Relaxed structures from a DFT study of SiH(NMe2)3 adsorbed on fluorinated anatase TiO2(101), with 5.2 terminal F and 5.2 bridging F per nm²

They can include metastable forms and reference structures, such as a clean host or a free molecule. Learned potentials proposed many of the starting structures, and made any amorphous part.

A slab (C6F24H19N3O84SiTi48), relaxed in r2SCAN+rVV10 with the first 42 atoms held:
185
Lattice="11.3252 0 0 0 10.2475 0 0 0 36" pbc="T T F"
F 3.767 3.546 5.002
F 7.538 3.544 5.002
F 11.314 3.545 5
F 1.879 8.669 5.002
F 5.65 8.667 5.001
F 9.429 8.669 5.001
F 3.764 1.224 6.089
F 7.542 1.224 6.09
F 11.317 1.224 6.089
F 1.877 6.347 6.089
F 5.652 6.347 6.089
F 9.429 6.348 6.089
Ti 3.766 3.128 6.697
Ti 7.542 3.128 6.697
Ti 11.317 3.127 6.695
Ti 1.878 8.25 6.697
Ti 5.652 8.25 6.696
Ti 9.428 8.251 6.696
O 1.878 3.411 6.979
O 5.653 3.412 6.982
O 9.428 3.411 6.98
O 3.765 8.535 6.982
O 7.541 8.535 6.98
O 11.316 8.536 6.98
O 3.765 4.921 7.495
O 7.541 4.921 7.494
O 11.316 4.92 7.494
O 1.878 10.044 7.495
O 5.653 10.044 7.493
O 9.428 10.045 7.494
Ti 3.766 0.142 7.724
Ti 7.541 0.141 7.724
Ti 11.317 0.142 7.724
Ti 1.879 5.265 7.725
Ti 5.654 5.265 7.725
Ti 9.43 5.266 7.725
O 3.767 1.957 8.402
O 7.542 1.957 8.403
O 11.316 1.958 8.403
O 1.879 7.081 8.402
O 5.655 7.081 8.403
O 9.43 7.081 8.403
O 1.878 4.924 9.57
O 5.653 4.924 9.57
O 9.429 4.924 9.57
O 3.766 10.048 9.571
O 7.541 10.047 9.571
O 11.316 10.048 9.571
Ti 3.767 1.676 10.265
Ti 7.541 1.676 10.265
Ti 11.316 1.677 10.265
Ti 1.879 6.803 10.265
Ti 5.654 6.802 10.265
Ti 9.429 6.803 10.265
O 1.879 2.022 10.465
O 5.654 2.022 10.465
O 9.429 2.022 10.466
O 3.766 7.147 10.464
O 7.542 7.147 10.465
O 11.316 7.148 10.464
O 3.766 3.507 11.033
O 7.541 3.507 11.033
O 11.316 3.507 11.034
O 1.879 8.631 11.037
O 5.654 8.631 11.037
O 9.429 8.631 11.037
Ti 1.879 3.857 11.214
Ti 5.654 3.857 11.216
Ti 9.428 3.856 11.214
Ti 3.767 8.981 11.218
Ti 7.541 8.981 11.218
Ti 11.316 8.982 11.218
O 3.767 0.59 11.911
O 7.541 0.59 11.911
O 11.317 0.589 11.911
O 1.878 5.715 11.907
O 5.654 5.714 11.908
O 9.43 5.714 11.908
O 1.879 3.557 13.1
O 5.654 3.556 13.101
O 9.428 3.557 13.1
O 3.766 8.679 13.104
O 7.542 8.679 13.104
O 11.316 8.678 13.106
Ti 3.767 0.286 13.776
Ti 7.54 0.286 13.776
Ti 11.316 0.286 13.776
Ti 1.879 5.416 13.771
Ti 5.654 5.414 13.773
Ti 9.429 5.416 13.771
O 1.879 0.639 13.976
O 5.654 0.641 13.977
O 9.428 0.639 13.977
O 3.766 5.767 13.971
O 7.542 5.767 13.971
O 11.316 5.768 13.973
O 11.316 2.122 14.546
O 3.766 2.122 14.552
O 7.542 2.121 14.552
O 1.878 7.245 14.558
O 5.654 7.245 14.555
O 9.429 7.245 14.559
Ti 1.879 2.465 14.732
Ti 5.654 2.467 14.738
Ti 9.429 2.465 14.733
Ti 3.767 7.587 14.744
Ti 7.541 7.587 14.744
Ti 11.316 7.59 14.743
O 1.878 4.353 15.43
O 5.654 4.354 15.433
O 9.43 4.353 15.431
O 3.768 9.472 15.438
O 7.539 9.472 15.438
O 11.316 9.474 15.442
O 1.871 2.197 16.616
O 5.654 2.202 16.62
O 9.436 2.197 16.617
O 3.769 7.315 16.625
O 7.539 7.315 16.625
O 11.316 7.318 16.63
Ti 1.88 4.043 17.252
Ti 5.654 4.038 17.257
Ti 9.427 4.043 17.252
Ti 3.77 9.154 17.263
Ti 7.538 9.154 17.263
Ti 11.316 9.155 17.266
O 3.768 4.383 17.504
O 7.54 4.383 17.505
O 11.316 4.372 17.517
O 1.879 9.496 17.517
O 5.654 9.487 17.526
O 9.429 9.496 17.517
O 3.771 0.761 18.019
O 7.536 0.761 18.02
O 1.877 5.882 18.044
O 9.431 5.882 18.045
O 11.316 0.758 18.053
O 5.654 5.884 18.061
Ti 1.883 1.048 18.29
Ti 5.654 1.047 18.308
Ti 9.425 1.047 18.292
Ti 3.768 6.168 18.321
Ti 7.54 6.168 18.32
Ti 11.316 6.167 18.316
F 1.908 2.957 18.905
F 5.653 2.953 18.918
F 9.399 2.955 18.907
F 3.757 8.067 18.927
F 7.55 8.068 18.927
F 11.316 8.068 18.932
F 5.652 0.646 20.021
F 1.923 0.656 20.012
F 9.385 0.652 20.013
F 3.745 5.738 20.03
F 7.562 5.741 20.031
F 11.318 5.741 20.032
H 11.318 2.465 20.716
H 1.718 3.997 21.098
H 9.585 4 21.08
H 3.207 3.53 21.933
H 1.163 9.109 21.884
H 10.042 9.139 21.919
H 8.11 3.664 22
Si 11.308 2.069 22.136
C 2.156 3.814 22.076
C 9.184 3.87 22.082
H 2.059 0.227 22.552
H 9.198 0.27 22.623
N 11.294 0.438 22.628
H 2.145 4.755 22.641
H 9.297 4.819 22.623
C 1.166 9.866 22.678
C 10.082 9.89 22.718
N 1.433 2.773 22.773
N 9.857 2.786 22.764
H 1.232 9.343 23.642
H 10.041 9.362 23.679
H 2.945 2.243 24.128
C 1.889 2.544 24.122
C 9.424 2.598 24.127
H 8.345 2.399 24.162
H 1.307 1.752 24.593
H 9.945 1.755 24.581
H 1.808 3.454 24.732
H 9.609 3.494 24.735

A slab (C6F24H19N3O84SiTi48), relaxed in r2SCAN+rVV10 with the first 42 atoms held:
185
Lattice="11.3252 0 0 0 10.2475 0 0 0 36" pbc="T T F"
F 3.767 3.546 5.002
F 7.538 3.544 5.002
F 11.314 3.545 5
F 1.879 8.669 5.002
F 5.65 8.667 5.001
F 9.429 8.669 5.001
F 3.764 1.224 6.089
F 7.542 1.224 6.09
F 11.317 1.224 6.089
F 1.877 6.347 6.089
F 5.652 6.347 6.089
F 9.429 6.348 6.089
Ti 3.766 3.128 6.697
Ti 7.542 3.128 6.697
Ti 11.317 3.127 6.695
Ti 1.878 8.25 6.697
Ti 5.652 8.25 6.696
Ti 9.428 8.251 6.696
O 1.878 3.411 6.979
O 5.653 3.412 6.982
O 9.428 3.411 6.98
O 3.765 8.535 6.982
O 7.541 8.535 6.98
O 11.316 8.536 6.98
O 3.765 4.921 7.495
O 7.541 4.921 7.494
O 11.316 4.92 7.494
O 1.878 10.044 7.495
O 5.653 10.044 7.493
O 9.428 10.045 7.494
Ti 3.766 0.142 7.724
Ti 7.541 0.141 7.724
Ti 11.317 0.142 7.724
Ti 1.879 5.265 7.725
Ti 5.654 5.265 7.725
Ti 9.43 5.266 7.725
O 3.767 1.957 8.402
O 7.542 1.957 8.403
O 11.316 1.958 8.403
O 1.879 7.081 8.402
O 5.655 7.081 8.403
O 9.43 7.081 8.403
O 1.879 4.924 9.57
O 5.654 4.924 9.571
O 9.429 4.924 9.57
O 3.767 10.048 9.57
O 7.54 10.047 9.571
O 11.316 10.048 9.57
Ti 3.767 1.678 10.265
Ti 7.542 1.676 10.265
Ti 11.317 1.677 10.265
Ti 1.879 6.802 10.265
Ti 5.654 6.801 10.266
Ti 9.429 6.802 10.266
O 1.88 2.022 10.464
O 5.655 2.023 10.465
O 9.429 2.022 10.466
O 3.767 7.147 10.464
O 7.542 7.147 10.465
O 11.316 7.147 10.465
O 3.767 3.507 11.035
O 7.542 3.507 11.036
O 11.317 3.507 11.035
O 1.879 8.631 11.035
O 5.654 8.631 11.037
O 9.428 8.631 11.037
Ti 1.879 3.857 11.215
Ti 5.655 3.858 11.216
Ti 9.429 3.857 11.215
Ti 3.767 8.982 11.214
Ti 7.541 8.981 11.218
Ti 11.316 8.981 11.216
O 3.769 0.59 11.909
O 7.542 0.589 11.912
O 11.317 0.59 11.91
O 1.879 5.714 11.908
O 5.655 5.714 11.91
O 9.427 5.714 11.909
O 1.88 3.555 13.101
O 5.655 3.556 13.104
O 9.431 3.556 13.102
O 3.767 8.679 13.101
O 7.54 8.678 13.107
O 11.316 8.68 13.103
Ti 3.768 0.29 13.774
Ti 7.543 0.286 13.776
Ti 11.319 0.288 13.774
Ti 1.878 5.414 13.772
Ti 5.654 5.413 13.775
Ti 9.428 5.414 13.772
O 1.881 0.643 13.972
O 5.656 0.64 13.978
O 9.431 0.64 13.976
O 3.767 5.766 13.971
O 7.541 5.766 13.976
O 11.315 5.766 13.971
O 3.77 2.121 14.556
O 7.543 2.121 14.55
O 11.318 2.121 14.555
O 1.878 7.245 14.554
O 5.654 7.245 14.557
O 9.428 7.245 14.556
Ti 1.881 2.466 14.737
Ti 5.658 2.466 14.737
Ti 9.431 2.464 14.734
Ti 3.766 7.59 14.734
Ti 7.541 7.588 14.744
Ti 11.316 7.588 14.739
O 1.878 4.352 15.431
O 5.653 4.351 15.439
O 9.426 4.351 15.434
O 3.766 9.474 15.432
O 7.548 9.473 15.443
O 11.322 9.473 15.436
O 1.882 2.2 16.619
O 5.669 2.195 16.624
O 9.423 2.195 16.62
O 3.767 7.319 16.619
O 7.54 7.316 16.632
O 11.311 7.317 16.621
Ti 1.875 4.039 17.255
Ti 5.652 4.035 17.262
Ti 9.427 4.039 17.255
Ti 7.546 9.149 17.266
Ti -0.001 9.155 17.26
Ti 3.768 9.164 17.259
O 3.765 4.381 17.508
O 7.538 4.37 17.523
O 11.314 4.376 17.507
O 1.883 9.49 17.521
O 5.66 9.5 17.507
O 9.433 9.496 17.516
O 0.001 0.762 18.018
O 3.768 0.763 18.018
O 1.873 5.889 18.024
O 9.425 5.88 18.049
O 7.547 0.753 18.071
O 5.654 5.88 18.058
Ti 1.883 1.049 18.305
Ti 5.657 1.043 18.299
Ti 9.439 1.044 18.295
Ti 3.761 6.178 18.289
Ti 7.54 6.161 18.328
Ti 11.316 6.169 18.311
F 5.622 2.946 18.923
F 1.882 2.956 18.917
F 9.445 2.952 18.913
F 3.786 8.081 18.914
F 7.542 8.063 18.936
F 11.314 8.067 18.922
F 5.609 0.617 20.015
F 9.503 0.647 20.015
F 1.896 0.653 20.02
F -0.001 5.742 20.022
F 7.546 5.727 20.041
F 3.718 5.781 20.011
H 7.548 2.443 20.793
H 3.919 3.643 21.111
H 9.531 3.73 21.109
H 7.959 0.172 21.59
H 4.481 2.059 21.681
H 5.192 5.668 21.781
C 4.367 3.108 21.954
Si 7.091 2.774 22.156
C 9.61 3.99 22.162
H 9.84 5.06 22.233
H 6.542 9.559 22.208
N 5.65 3.684 22.318
C 7.343 0.014 22.472
H 10.456 3.438 22.593
C 5.586 5.098 22.628
H 3.664 3.168 22.796
N 6.792 1.266 22.943
N 8.373 3.696 22.852
H 6.579 5.481 22.858
H 7.96 9.791 23.249
H 4.922 5.274 23.485
H 5.099 0.477 23.907
C 5.96 1.128 24.113
C 8.397 4.005 24.262
H 5.576 2.099 24.427
H 8.662 5.057 24.421
H 7.418 3.828 24.713
H 9.136 3.395 24.799
H 6.518 0.679 24.945

A slab (C6F24H19N3O84SiTi48), relaxed in r2SCAN+rVV10 with the first 42 atoms held:
185
Lattice="11.3252 0 0 0 10.2475 0 0 0 36" pbc="T T F"
F 3.767 3.546 5.002
F 7.538 3.544 5.002
F 11.314 3.545 5
F 1.879 8.669 5.002
F 5.65 8.667 5.001
F 9.429 8.669 5.001
F 3.764 1.224 6.089
F 7.542 1.224 6.09
F 11.317 1.224 6.089
F 1.877 6.347 6.089
F 5.652 6.347 6.089
F 9.429 6.348 6.089
Ti 3.766 3.128 6.697
Ti 7.542 3.128 6.697
Ti 11.317 3.127 6.695
Ti 1.878 8.25 6.697
Ti 5.652 8.25 6.696
Ti 9.428 8.251 6.696
O 1.878 3.411 6.979
O 5.653 3.412 6.982
O 9.428 3.411 6.98
O 3.765 8.535 6.982
O 7.541 8.535 6.98
O 11.316 8.536 6.98
O 3.765 4.921 7.495
O 7.541 4.921 7.494
O 11.316 4.92 7.494
O 1.878 10.044 7.495
O 5.653 10.044 7.493
O 9.428 10.045 7.494
Ti 3.766 0.142 7.724
Ti 7.541 0.141 7.724
Ti 11.317 0.142 7.724
Ti 1.879 5.265 7.725
Ti 5.654 5.265 7.725
Ti 9.43 5.266 7.725
O 3.767 1.957 8.402
O 7.542 1.957 8.403
O 11.316 1.958 8.403
O 1.879 7.081 8.402
O 5.655 7.081 8.403
O 9.43 7.081 8.403
O 1.879 4.924 9.57
O 5.654 4.924 9.571
O 9.429 4.924 9.57
O 3.767 10.048 9.57
O 7.54 10.048 9.571
O 11.316 10.048 9.57
Ti 3.767 1.678 10.265
Ti 7.542 1.677 10.265
Ti 11.317 1.678 10.265
Ti 1.878 6.802 10.265
Ti 5.654 6.802 10.266
Ti 9.428 6.802 10.266
O 1.879 2.023 10.464
O 5.655 2.023 10.465
O 9.429 2.023 10.466
O 3.766 7.147 10.464
O 7.541 7.147 10.465
O 11.316 7.147 10.465
O 3.767 3.507 11.035
O 7.542 3.507 11.036
O 11.317 3.507 11.035
O 1.879 8.631 11.035
O 5.654 8.631 11.037
O 9.428 8.631 11.037
Ti 1.879 3.857 11.215
Ti 5.655 3.858 11.216
Ti 9.429 3.857 11.215
Ti 3.766 8.982 11.214
Ti 7.541 8.981 11.218
Ti 11.316 8.982 11.216
O 3.769 0.591 11.909
O 7.542 0.589 11.912
O 11.317 0.591 11.91
O 1.878 5.714 11.908
O 5.655 5.714 11.91
O 9.427 5.714 11.909
O 1.88 3.556 13.101
O 5.655 3.556 13.105
O 9.43 3.556 13.102
O 3.767 8.68 13.101
O 7.54 8.679 13.107
O 11.315 8.68 13.103
Ti 3.768 0.291 13.774
Ti 7.543 0.286 13.776
Ti 11.319 0.289 13.774
Ti 1.878 5.414 13.772
Ti 5.654 5.414 13.775
Ti 9.428 5.415 13.772
O 1.88 0.644 13.972
O 5.656 0.641 13.977
O 9.43 0.641 13.975
O 3.766 5.767 13.971
O 7.54 5.766 13.976
O 11.315 5.766 13.971
O 3.769 2.122 14.556
O 7.543 2.122 14.55
O 11.317 2.122 14.555
O 1.878 7.245 14.554
O 5.654 7.245 14.557
O 9.427 7.245 14.556
Ti 1.881 2.467 14.737
Ti 5.657 2.466 14.738
Ti 9.43 2.465 14.735
Ti 3.765 7.591 14.733
Ti 7.541 7.589 14.744
Ti 11.315 7.589 14.739
O 1.877 4.353 15.431
O 5.652 4.352 15.439
O 9.425 4.352 15.434
O 3.765 9.475 15.432
O 7.547 9.474 15.443
O 11.322 9.474 15.435
O 1.881 2.201 16.619
O 5.669 2.196 16.625
O 9.422 2.195 16.621
O 3.767 7.32 16.619
O 7.539 7.317 16.632
O 11.31 7.319 16.62
Ti 1.874 4.04 17.255
Ti 5.651 4.037 17.262
Ti 9.426 4.04 17.255
Ti 3.768 9.166 17.259
Ti 7.545 9.15 17.266
Ti 11.324 9.156 17.259
O 3.764 4.382 17.507
O 7.538 4.372 17.523
O 11.313 4.376 17.507
O 1.882 9.492 17.521
O 5.66 9.502 17.508
O 9.432 9.497 17.516
O 0.001 0.763 18.019
O 3.767 0.764 18.019
O 1.872 5.89 18.022
O 9.425 5.881 18.049
O 7.546 0.754 18.072
O 5.653 5.881 18.059
Ti 5.657 1.044 18.3
Ti 9.439 1.045 18.295
Ti 1.882 1.05 18.305
Ti 3.76 6.18 18.288
Ti 7.539 6.162 18.328
Ti 11.316 6.17 18.311
F 5.621 2.947 18.923
F 1.882 2.957 18.917
F 9.445 2.953 18.913
F 3.786 8.082 18.913
F 7.541 8.064 18.936
F 11.313 8.068 18.921
F 5.61 0.62 20.017
F 9.502 0.648 20.016
F 1.894 0.654 20.02
F 0 5.744 20.021
F 7.547 5.728 20.041
F 3.712 5.785 20.01
H 7.554 2.459 20.794
H 3.915 3.663 21.111
H 9.556 3.711 21.124
H 7.957 0.191 21.599
H 4.484 2.082 21.68
H 5.187 5.691 21.768
C 4.37 3.131 21.952
Si 7.093 2.799 22.153
C 9.625 3.984 22.174
H 9.875 5.05 22.233
H 6.539 9.583 22.221
N 5.653 3.711 22.308
C 7.34 0.038 22.482
H 10.454 3.422 22.625
C 5.589 5.125 22.613
H 3.67 3.19 22.798
N 8.373 3.723 22.849
H 6.583 5.511 22.833
N 6.791 1.293 22.946
H 7.956 9.819 23.262
H 4.932 5.303 23.475
H 5.098 0.513 23.918
C 5.961 1.164 24.118
C 8.384 4.051 24.256
H 5.58 2.138 24.427
H 8.663 5.102 24.404
H 7.397 3.895 24.696
H 9.107 3.438 24.809
H 6.52 0.719 24.951

A slab (C6F24H19N3O84SiTi48), relaxed in r2SCAN+rVV10 with the first 42 atoms held:
185
Lattice="11.3252 0 0 0 10.2475 0 0 0 36" pbc="T T F"
F 3.767 3.546 5.002
F 7.538 3.544 5.002
F 11.314 3.545 5
F 1.879 8.669 5.002
F 5.65 8.667 5.001
F 9.429 8.669 5.001
F 3.764 1.224 6.089
F 7.542 1.224 6.09
F 11.317 1.224 6.089
F 1.877 6.347 6.089
F 5.652 6.347 6.089
F 9.429 6.348 6.089
Ti 3.766 3.128 6.697
Ti 7.542 3.128 6.697
Ti 11.317 3.127 6.695
Ti 1.878 8.25 6.697
Ti 5.652 8.25 6.696
Ti 9.428 8.251 6.696
O 1.878 3.411 6.979
O 5.653 3.412 6.982
O 9.428 3.411 6.98
O 3.765 8.535 6.982
O 7.541 8.535 6.98
O 11.316 8.536 6.98
O 3.765 4.921 7.495
O 7.541 4.921 7.494
O 11.316 4.92 7.494
O 1.878 10.044 7.495
O 5.653 10.044 7.493
O 9.428 10.045 7.494
Ti 3.766 0.142 7.724
Ti 7.541 0.141 7.724
Ti 11.317 0.142 7.724
Ti 1.879 5.265 7.725
Ti 5.654 5.265 7.725
Ti 9.43 5.266 7.725
O 3.767 1.957 8.402
O 7.542 1.957 8.403
O 11.316 1.958 8.403
O 1.879 7.081 8.402
O 5.655 7.081 8.403
O 9.43 7.081 8.403
O 1.878 4.924 9.571
O 5.653 4.924 9.571
O 9.429 4.924 9.571
O 3.766 10.049 9.57
O 7.541 10.048 9.57
O 11.316 10.048 9.57
Ti 3.766 1.679 10.265
Ti 7.541 1.679 10.264
Ti 11.316 1.678 10.265
Ti 1.878 6.8 10.265
Ti 5.654 6.8 10.266
Ti 9.429 6.8 10.266
O 1.879 2.024 10.464
O 5.654 2.024 10.464
O 9.429 2.024 10.465
O 3.766 7.146 10.465
O 7.542 7.145 10.466
O 11.317 7.146 10.465
O 3.766 3.507 11.037
O 7.541 3.507 11.037
O 11.316 3.507 11.037
O 1.879 8.631 11.033
O 5.654 8.63 11.034
O 9.429 8.631 11.034
Ti 1.879 3.857 11.219
Ti 5.654 3.857 11.218
Ti 9.429 3.857 11.219
Ti 3.766 8.981 11.213
Ti 7.542 8.981 11.214
Ti 11.316 8.981 11.215
O 3.767 0.591 11.907
O 7.541 0.591 11.908
O 11.317 0.59 11.908
O 1.879 5.714 11.911
O 5.654 5.713 11.911
O 9.43 5.714 11.911
O 1.879 3.555 13.104
O 5.654 3.555 13.106
O 9.428 3.555 13.104
O 3.766 8.681 13.1
O 7.542 8.681 13.1
O 11.317 8.68 13.101
Ti 3.766 0.292 13.771
Ti 7.542 0.292 13.771
Ti 11.317 0.291 13.772
Ti 1.878 5.411 13.776
Ti 5.654 5.411 13.776
Ti 9.43 5.41 13.776
O 1.879 0.643 13.971
O 5.654 0.645 13.972
O 9.429 0.643 13.971
O 3.766 5.763 13.976
O 7.542 5.763 13.977
O 11.317 5.765 13.977
O 5.654 7.246 14.546
O 3.767 2.122 14.558
O 7.541 2.122 14.559
O 11.317 2.121 14.555
O 1.879 7.246 14.552
O 9.429 7.245 14.552
Ti 1.878 2.464 14.744
Ti 5.654 2.466 14.744
Ti 9.429 2.464 14.744
Ti 3.767 7.589 14.732
Ti 7.542 7.589 14.733
Ti 11.317 7.591 14.738
O 1.877 4.348 15.438
O 9.431 4.348 15.438
O 5.654 4.351 15.442
O 3.768 9.477 15.43
O 7.541 9.477 15.43
O 11.316 9.478 15.433
O 1.877 2.192 16.625
O 5.654 2.195 16.63
O 9.431 2.192 16.625
O 3.774 7.321 16.616
O 7.534 7.321 16.617
O 11.316 7.326 16.62
Ti 1.876 4.031 17.263
Ti 5.654 4.032 17.266
Ti 9.432 4.031 17.263
Ti 3.765 9.168 17.252
Ti 7.543 9.167 17.252
Ti 11.317 9.162 17.257
O 3.767 4.373 17.517
O 7.542 4.373 17.517
O 11.317 4.364 17.526
O 1.877 9.507 17.504
O 5.654 9.497 17.518
O 9.431 9.507 17.505
O 3.769 0.759 18.044
O 7.539 0.759 18.046
O 1.874 5.885 18.019
O 9.434 5.885 18.02
O 11.317 0.761 18.061
O 5.654 5.882 18.053
Ti 1.878 1.045 18.32
Ti 5.654 1.043 18.316
Ti 9.43 1.045 18.32
Ti 3.762 6.172 18.291
Ti 7.546 6.171 18.293
Ti 11.317 6.171 18.308
F 1.888 2.944 18.927
F 5.654 2.945 18.932
F 9.42 2.945 18.927
F 3.737 8.081 18.906
F 7.572 8.079 18.907
F 11.317 8.077 18.918
F 1.9 0.615 20.03
F 5.652 0.619 20.032
F 9.41 0.618 20.031
F 3.724 5.781 20.012
F 7.584 5.776 20.013
F 11.318 5.771 20.021
H 5.655 7.597 20.716
H 3.927 9.127 21.096
H 7.389 9.134 21.074
H 4.49 3.997 21.894
H 6.935 4.029 21.93
H 2.44 8.659 21.934
H 8.864 8.805 21.996
Si 5.667 7.206 22.138
C 3.49 8.947 22.075
C 7.789 9.009 22.077
H 3.592 5.365 22.557
H 7.779 5.409 22.63
N 5.683 5.577 22.635
H 3.5 9.891 22.636
H 7.674 9.959 22.615
C 4.486 4.756 22.686
C 6.895 4.782 22.727
N 4.217 7.911 22.775
N 7.118 7.925 22.761
H 4.42 4.236 23.651
H 6.937 4.256 23.69
H 2.707 7.382 24.133
C 3.763 7.685 24.125
C 7.552 7.741 24.126
H 8.631 7.544 24.161
H 4.347 6.895 24.597
H 7.033 6.898 24.582
H 3.843 8.597 24.732
H 7.366 8.639 24.731

A slab (C6F24H19N3O84SiTi48), relaxed in r2SCAN+rVV10 with the first 42 atoms held:
185
Lattice="11.3252 0 0 0 10.2475 0 0 0 36" pbc="T T F"
F 3.767 3.546 5.002
F 7.538 3.544 5.002
F 11.314 3.545 5
F 1.879 8.669 5.002
F 5.65 8.667 5.001
F 9.429 8.669 5.001
F 3.764 1.224 6.089
F 7.542 1.224 6.09
F 11.317 1.224 6.089
F 1.877 6.347 6.089
F 5.652 6.347 6.089
F 9.429 6.348 6.089
Ti 3.766 3.128 6.697
Ti 7.542 3.128 6.697
Ti 11.317 3.127 6.695
Ti 1.878 8.25 6.697
Ti 5.652 8.25 6.696
Ti 9.428 8.251 6.696
O 1.878 3.411 6.979
O 5.653 3.412 6.982
O 9.428 3.411 6.98
O 3.765 8.535 6.982
O 7.541 8.535 6.98
O 11.316 8.536 6.98
O 3.765 4.921 7.495
O 7.541 4.921 7.494
O 11.316 4.92 7.494
O 1.878 10.044 7.495
O 5.653 10.044 7.493
O 9.428 10.045 7.494
Ti 3.766 0.142 7.724
Ti 7.541 0.141 7.724
Ti 11.317 0.142 7.724
Ti 1.879 5.265 7.725
Ti 5.654 5.265 7.725
Ti 9.43 5.266 7.725
O 3.767 1.957 8.402
O 7.542 1.957 8.403
O 11.316 1.958 8.403
O 1.879 7.081 8.402
O 5.655 7.081 8.403
O 9.43 7.081 8.403
O 1.877 4.922 9.576
O 5.653 4.924 9.572
O 9.43 4.922 9.576
O 3.766 10.045 9.572
O 7.542 10.045 9.573
O 11.316 10.045 9.575
Ti 3.763 1.679 10.266
Ti 7.546 1.676 10.266
Ti 11.315 1.673 10.267
Ti 1.875 6.798 10.268
Ti 5.655 6.812 10.269
Ti 9.432 6.795 10.268
O 1.878 2.024 10.463
O 5.654 2.026 10.462
O 9.43 2.023 10.464
O 3.764 7.147 10.46
O 7.544 7.147 10.462
O 11.316 7.145 10.465
O 7.543 3.503 11.05
O 1.877 8.626 11.05
O 5.654 8.628 11.047
O 3.765 3.503 11.051
O 11.316 3.501 11.054
O 9.431 8.625 11.053
Ti 1.875 3.858 11.207
Ti 5.655 3.862 11.177
Ti 9.431 3.857 11.213
Ti 3.762 8.978 11.197
Ti 7.547 8.98 11.204
Ti 11.316 8.983 11.212
O 3.759 0.586 11.909
O 7.549 0.585 11.914
O 11.315 0.585 11.919
O 1.877 5.71 11.923
O 5.654 5.721 11.915
O 9.431 5.709 11.922
O 1.871 3.543 13.121
O 9.435 3.542 13.123
O 5.656 3.558 13.095
O 3.764 8.663 13.107
O 7.542 8.664 13.114
O 11.318 8.666 13.122
Ti 3.756 0.281 13.763
Ti 7.554 0.274 13.771
Ti 11.313 0.272 13.78
Ti 1.872 5.398 13.782
Ti 5.656 5.432 13.769
Ti 9.433 5.392 13.782
O 1.874 0.633 13.976
O 5.655 0.634 13.954
O 9.431 0.636 13.976
O 3.764 5.763 13.977
O 7.544 5.76 13.98
O 11.316 5.753 13.991
O 3.764 2.108 14.561
O 7.542 2.107 14.575
O 11.317 2.101 14.607
Ti 5.655 2.462 14.618
O 1.875 7.229 14.592
O 5.655 7.233 14.589
O 9.432 7.228 14.587
Ti 1.875 2.456 14.713
Ti 9.431 2.456 14.734
Ti 3.758 7.584 14.703
Ti 7.553 7.583 14.72
Ti 11.314 7.584 14.735
O 5.649 4.336 15.449
O 3.755 9.471 15.437
O 1.887 4.326 15.469
O 9.424 4.333 15.468
O 7.564 9.464 15.45
O 11.302 9.463 15.463
O 5.642 2.143 16.58
O 1.898 2.151 16.668
O 9.422 2.165 16.673
O 3.757 7.308 16.652
O 7.563 7.299 16.661
O 11.308 7.301 16.668
Ti 5.657 4.066 17.247
Ti 3.755 9.142 17.237
Ti 1.867 4 17.275
Ti 9.434 3.987 17.274
Ti 7.561 9.123 17.255
Ti 11.306 9.123 17.271
O 5.654 9.494 17.442
O 7.538 4.344 17.542
O 11.315 4.355 17.535
O 1.875 9.513 17.493
O 9.429 9.487 17.547
O 3.766 4.338 17.559
Ti 5.661 1.08 18.03
O 5.65 5.85 18.015
O 7.525 0.722 18.122
O 1.883 5.849 18.079
O 9.424 5.854 18.116
O 3.792 0.713 18.164
O 11.315 0.727 18.156
Ti 1.86 1.04 18.266
Ti 9.427 1.038 18.343
Ti 3.747 6.165 18.265
Ti 7.558 6.155 18.302
Ti 11.31 6.156 18.328
F 5.664 2.823 18.94
F 3.754 8.093 18.936
F 1.864 2.908 18.974
F 9.424 2.928 18.977
F 0.023 8.053 18.968
F 7.475 8.063 18.963
F 3.828 5.847 20.036
F 7.454 5.771 20.046
F 5.729 0.286 20.132
F 1.949 0.558 20.076
F 9.366 0.634 20.087
F 0.023 5.753 20.058
H 3.93 3.649 20.674
H 4.826 8.312 20.912
H 3.206 10.204 20.975
H 7.338 9.005 21.138
H 3.013 2.246 21.193
H 6.193 3.956 21.237
C 3.762 2.97 21.509
H 3.239 7.959 21.59
Si 5.384 0.727 21.654
C 4.158 8.521 21.741
N 3.83 9.986 21.786
N 5.02 2.329 21.898
C 6.096 3.304 22.107
C 7.534 9.305 22.165
H 8.559 9.679 22.204
H 7.051 2.803 22.263
H 3.361 3.553 22.345
N 6.603 0.1 22.606
H 4.629 8.249 22.683
H 7.448 8.423 22.808
C 3.029 0.033 23.005
H 2.711 1.071 22.995
H 5.874 3.922 22.984
H 2.156 9.63 23.01
H 3.641 10.085 23.885
C 6.858 0.563 23.96
H 7.871 0.971 24.042
H 6.151 1.345 24.241
H 6.769 9.985 24.676
